A15 AlMo₃ (Pm3̄n, cubic), Pb_{Al}, 1 in 8 by PET-OMAD-S (machine-learned potential) -> ΔE_sub 2.6 eV
Ga₂CuEu (Cmcm, orthorhombic) by r2SCAN -> density of states within about 0.4 eV of the Fermi energy 1.526 states/eV per atom, spin polarization near the Fermi level 74.95 %, polycrystalline shear modulus in the Voigt-Reuss-Hill approximation 31.96 GPa, E_VRH 81.77 GPa, highest phonon frequency at q = 0 for the cell used in the calculation 218.9 cm-1, max. atomic spin moment ms 6.856 Bohr magnetons
B₄P₃As (112̄0) surface (P3m1, trigonal), 8.1 Å film by rSCAN (remark: doubtful: it includes the strain energy of another functional's geometry) -> surface energy σ 1.6 J/m²
Au₃Co₂Ti₃ (P6̄2m, hexagonal), Cu_{Au}, 1 in 9 by optB88-vdW (remark: doubtful: it includes the strain energy of another functional's geometry) -> ΔE_sub 0.4 eV